According to r²SCAN, Ti3C2N (P-3m1, no. 164) ([1-100] axis strained by +2.4%, remaining dimensions unchanged) has a lowest ω_opt(Γ) (< 0 if imaginary) of 167.6 1/cm.